Calculated properties

monoclinic MoSSe (space group Pm), sheet, 1L nanosheet | PBE+rVV10L (remark: doubtful) | ionization energy 6.01 eV